DFT results

In4Ga2Se5S, two-dimensional structure, in-plane εxx = εyy = +1.5% by PBE+D3 (remark: doubtful) -> electron affinity 4.2 eV
ZrNbSi2 [Pmc21] by WC -> density of states within about 0.2 eV of the Fermi level 0.464 states/eV per atom
K2Mn2O3 [P21/c] by r2SCAN -> largest spin moment on one atom 4.360 μB
monoclinic Ni3Sn2Bi2 [C2/m] by r2SCAN -> shortest distance from Sn to its first shell of neighbours 2.653 Å, longest distance from Sn to its first shell of neighbours 2.854 Å
orthorhombic SnO [Pmn2_1], -3% biaxial strain in (010), no Poisson relaxation by LAK -> electron effective mass 0.31 electron masses
Au2ZnSnTe4 [I-42m] by PBE -> calculated band gap 0.0 eV
NiZnSe2 [R-3m], -2.4% biaxial strain in the (0001) plane by PET-OMat-S (machine-learned potential) -> energy relative to the unstrained cell 7.556 meV/atom, mean in-plane stress, positive in tension -3.012 GPa
monoclinic SnSi2N4 [P2_1/m] by r2SCAN -> lattice constant a 7.962 Å, lattice constant b 3.054 Å, lattice constant c 8.095 Å, density 4.457 g/cm³, mean distance to the nearest neighbour 1.767 Å, β of the conventional cell 119.0 °
trigonal PtNiSn2 [P-3m1] by PET-OMat-S (machine-learned potential) -> volume 19 Å³ per atom
rhombohedral CoCO3 [R-3c], [0001] axis strained uniaxially by +1.5% by PBE -> largest spin moment on one atom 2.491 μB, energy relative to the unstrained cell 0.752 meV/atom, uniaxial stress, positive in tension 1.674 GPa
FeCoB2 [P21/m], +1% uniaxial strain along [100] by PBE -> density of states within about 0.2 eV of the Fermi level 0.648 states/eV per atom, spin polarisation near the Fermi level -66.76 %, largest spin moment on one atom 1.106 μB, energy relative to the unstrained cell 0.766 meV/atom, uniaxial stress, positive in tension 3.154 GPa
Hf2Zr2N3 [R3m], -2.25% biaxial strain in the (10-10) plane by AM05 -> density of states within about 0.2 eV of the Fermi level 0.501 states/eV per atom
tetragonal Ce2RuInO6 [P4/mmm] by PBEsol (remark: doubtful) -> formation energy -2.0 eV per atom
hexagonal CaLuNH2 [P-6m2] by PET-OMAD-S (machine-learned potential) (remark: doubtful: it includes the strain energy of another functional's geometry) -> formation energy -0.4 eV per atom
monoclinic BeZn3Te4 [Cm], Cm configuration, 46% heteroatomic pairs by PBE -> volume 28 Å³ per atom
trigonal Rb2SnF6 [P-3], strained +3.6% in shear between [0001] and [1-100] by HSE06@PBE -> calculated band gap 7.5 eV
rhombohedral InGa2AlO6 [R3], +1.2% (0001) biaxial strain by SevenNet-0 (machine-learned potential) -> energy relative to the unstrained cell 3.594 meV/atom, mean in-plane stress, positive in tension 4.520 GPa
hexagonal HfWN2 [P-6m2], +2.4% (0001) biaxial strain by PBEsol -> density of states within about 0.2 eV of the Fermi level 0.400 states/eV per atom, mean Fermi velocity 3.018 10⁵ m/s
hexagonal Co5Cu [P-62m], [1-100] axis strained uniaxially by +1.2% by MEAM (force field) -> volume 11 Å³ per atom
GaN, two-dimensional structure by HSE06@PBE -> ionization energy 6.2 eV
monoclinic NiCu4 [C2/m], +1% (100) biaxial strain by LDA -> lattice constant a 8.206 Å, lattice constant b 2.501 Å, lattice constant c 6.126 Å, density 9.591 g/cm³, mean distance to the nearest neighbour 2.456 Å, shortest distance from Ni to its first shell of neighbours 2.450 Å
MoAg [Cmmm] by PBE -> density of states within about 0.2 eV of the Fermi level 0.694 states/eV per atom, mean Fermi velocity 5.648 10⁵ m/s
hexagonal-diamond Ge [P63/mmc], +1.5% biaxial strain in the (0001) plane, other dimensions held by PBEsol -> energy relative to the unstrained cell 5.120 meV/atom, mean in-plane stress, positive in tension 2.354 GPa
monoclinic Mo4Se3S5 [Cm] by r2SCAN+rVV10 (remark: doubtful) -> electron effective mass 0.65 electron masses